Compound & Space group & Theory & Result \\
\hline
YPt$_{7}$Sn$_{2}$P$_{2}$ & I4/mmm & DFT (r2SCAN) & mean net atomic charge of Y from Bader analysis 1.79 e; mean net atomic charge of Pt from Bader analysis -0.58 e; mean net atomic charge of Sn from Bader analysis 0.81 e; mean net atomic charge of P from Bader analysis 0.32 e \\
SO$_{2}$ & Aea2 & r2SCAN+rVV10 & mean net atomic charge of S from Bader analysis 2.51 e; mean net atomic charge of O from Bader analysis -1.25 e \\
SmCuPb & P63/mmc & DFT (r2SCAN) & mean net atomic charge of Sm from Bader analysis 1.52 e; mean net atomic charge of Cu from Bader analysis -0.41 e; mean net atomic charge of Pb from Bader analysis -1.11 e \\
Zr4In3Al & P4/mmm & DFT (r2SCAN) & mean net atomic charge of Zr from Bader analysis 0.84 e; mean net atomic charge of In from Bader analysis -0.85 e; mean net atomic charge of Al from Bader analysis -0.83 e \\
LiAgCu$_{2}$Br$_{4}$ & I$\bar{4}$2m & r2SCAN+rVV10 & mean net atomic charge of Li from Bader analysis 0.89 e; mean net atomic charge of Ag from Bader analysis 0.47 e; mean net atomic charge of Cu from Bader analysis 0.54 e; mean net atomic charge of Br from Bader analysis -0.61 e \\
CaZr$_{2}$F$_{10}$ & C2/c & DFT (r2SCAN) & mean net atomic charge of Ca from Bader analysis 1.74 e; mean net atomic charge of Zr from Bader analysis 2.90 e; mean net atomic charge of F from Bader analysis -0.75 e \\
Cs$_{2}$KLuCl$_{6}$ & Fm$\bar{3}$m & r2SCAN+rVV10 & mean net atomic charge of Cs from Bader analysis 0.90 e; mean net atomic charge of K from Bader analysis 0.84 e; mean net atomic charge of Lu from Bader analysis 2.13 e; mean net atomic charge of Cl from Bader analysis -0.79 e \\
Sc$_{5}$Cu$_{2}$Al$_{4}$ & Pbam & DFT (r2SCAN) & mean net atomic charge of Sc from Bader analysis 1.39 e; mean net atomic charge of Cu from Bader analysis -1.75 e; mean net atomic charge of Al from Bader analysis -0.87 e \\
NaAuS$_{2}$ & P2$_{1}$/c & DFT (r2SCAN) & mean net atomic charge of Na from Bader analysis 0.86 e; mean net atomic charge of Au from Bader analysis 0.40 e; mean net atomic charge of S from Bader analysis -0.63 e \\
MgZnPtO$_{4}$ & Imma & DFT (r2SCAN) & mean net atomic charge of Mg from Bader analysis 1.75 e; mean net atomic charge of Zn from Bader analysis 1.33 e; mean net atomic charge of Pt from Bader analysis 1.56 e; mean net atomic charge of O from Bader analysis -1.16 e \\
Rb$_{2}$KCd$_{2}$Cl$_{7}$ & I4/mmm & r2SCAN+rVV10 & mean net atomic charge of Rb from Bader analysis 0.88 e; mean net atomic charge of K from Bader analysis 0.90 e; mean net atomic charge of Cd from Bader analysis 1.23 e; mean net atomic charge of Cl from Bader analysis -0.73 e \\
Ca$_{2}$Fe$_{2}$C$_{3}$ & C2/m & DFT (r2SCAN) & mean net atomic charge of Ca from Bader analysis 1.38 e; mean net atomic charge of Fe from Bader analysis 0.58 e; mean net atomic charge of C from Bader analysis -1.31 e \\
Ba$_{2}$Au$_{4}$BiSb$_{3}$ & P$\bar{4}$m2 & r2SCAN+rVV10 & mean net atomic charge of Ba from Bader analysis 1.34 e; mean net atomic charge of Au from Bader analysis -0.74 e; mean net atomic charge of Bi from Bader analysis 0.17 e; mean net atomic charge of Sb from Bader analysis 0.03 e \\
HoRhSi & Pnma & DFT (r2SCAN) & mean net atomic charge of Ho from Bader analysis 1.57 e; mean net atomic charge of Rh from Bader analysis -1.25 e; mean net atomic charge of Si from Bader analysis -0.33 e \\
Ca$_{2}$MgAu$_{6}$ & P$\bar{3}$m1 & DFT (r2SCAN) & mean net atomic charge of Ca from Bader analysis 1.47 e; mean net atomic charge of Mg from Bader analysis 1.58 e; mean net atomic charge of Au from Bader analysis -0.75 e \\
CaCuV2O7 & P2/c & r2SCAN+U & mean net atomic charge of Ca from Bader analysis 1.66 e; mean net atomic charge of Cu from Bader analysis 1.28 e; mean net atomic charge of V from Bader analysis 2.30 e; mean net atomic charge of O from Bader analysis -1.08 e \\
Ru$_{5}$PdAl$_{6}$ & Immm & DFT (r2SCAN) & mean net atomic charge of Ru from Bader analysis -2.16 e; mean net atomic charge of Pd from Bader analysis -1.48 e; mean net atomic charge of Al from Bader analysis 2.05 e \\
V$_{3}$Ru$_{4}$Ge & R$\bar{3}$m & DFT (r2SCAN) & mean net atomic charge of V from Bader analysis 1.12 e; mean net atomic charge of Ru from Bader analysis -0.88 e; mean net atomic charge of Ge from Bader analysis 0.15 e \\
Y2Pd4GaSi3 & P-4m2 & DFT (r2SCAN) & mean net atomic charge of Y from Bader analysis 1.79 e; mean net atomic charge of Pd from Bader analysis -1.11 e; mean net atomic charge of Ga from Bader analysis 0.29 e; mean net atomic charge of Si from Bader analysis 0.20 e \\
Y12Cu6Al & Im-3 & DFT (r2SCAN) & mean net atomic charge of Cu from Bader analysis -1.85 e; mean net atomic charge of Al from Bader analysis -2.62 e \\
C$_{12}$H$_{17}$Cl$_{2}$NO$_{4}$ & P$\bar{1}$ & r2SCAN+rVV10 & mean net atomic charge of C from Bader analysis 0.37 e; mean net atomic charge of H from Bader analysis 0.11 e; mean net atomic charge of O from Bader analysis -1.20 e; mean net atomic charge of N from Bader analysis -1.07 e; mean net atomic charge of Cl from Bader analysis -0.23 e \\
SnP$_{3}$O$_{9}$ & P$\bar{6}$c2 & DFT (r2SCAN) & mean net atomic charge of Sn from Bader analysis 2.24 e; mean net atomic charge of P from Bader analysis 3.87 e; mean net atomic charge of O from Bader analysis -1.54 e \\
Y$_{3}$MgRhIr$_{2}$Sn$_{2}$ & Amm2 & DFT (r2SCAN) & mean net atomic charge of Y from Bader analysis 1.69 e; mean net atomic charge of Mg from Bader analysis 1.45 e; mean net atomic charge of Rh from Bader analysis -1.78 e; mean net atomic charge of Ir from Bader analysis -2.25 e; mean net atomic charge of Sn from Bader analysis -0.11 e \\
Zr4InSnN2 & P-6m2 & DFT (r2SCAN) & mean net atomic charge of Zr from Bader analysis 1.49 e; mean net atomic charge of In from Bader analysis -0.97 e; mean net atomic charge of Sn from Bader analysis -1.03 e; mean net atomic charge of N from Bader analysis -1.98 e \\
Ti$_{5}$P$_{3}$ & P6$_{3}$/mcm & DFT (r2SCAN) & mean net atomic charge of Ti from Bader analysis 1.17 e; mean net atomic charge of P from Bader analysis -1.95 e \\
Y$_{8}$Pt$_{3}$PTe$_{4}$ & R$\bar{3}$m & r2SCAN+rVV10 & mean net atomic charge of Y from Bader analysis 1.77 e; mean net atomic charge of Pt from Bader analysis -2.20 e; mean net atomic charge of P from Bader analysis -1.98 e; mean net atomic charge of Te from Bader analysis -1.39 e \\
PbSe & P6$_{3}$/mmc & r2SCAN+rVV10 & mean net atomic charge of Pb from Bader analysis 0.93 e; mean net atomic charge of Se from Bader analysis -0.93 e \\
Ag5Al4 & I4/mmm & DFT (r2SCAN) & mean net atomic charge of Ag from Bader analysis -0.64 e; mean net atomic charge of Al from Bader analysis 0.80 e \\
C24H22I6S6 & P-1 & r2SCAN+rVV10 & mean net atomic charge of C from Bader analysis -0.11 e; mean net atomic charge of H from Bader analysis 0.07 e; mean net atomic charge of S from Bader analysis 0.42 e; mean net atomic charge of I from Bader analysis -0.23 e \\
La$_{2}$IrAu & P2$_{1}$/m & DFT (r2SCAN) & mean net atomic charge of La from Bader analysis 1.44 e; mean net atomic charge of Ir from Bader analysis -1.66 e; mean net atomic charge of Au from Bader analysis -1.21 e \\
Ba$_{2}$MnO$_{4}$ & Pnma & r2SCAN+U & mean net atomic charge of Ba from Bader analysis 1.59 e; mean net atomic charge of Mn from Bader analysis 1.80 e; mean net atomic charge of O from Bader analysis -1.24 e \\
Y2SnSe & I41/amd & r2SCAN+rVV10 & mean net atomic charge of Y from Bader analysis 1.71 e; mean net atomic charge of Sn from Bader analysis -1.91 e; mean net atomic charge of Se from Bader analysis -1.51 e \\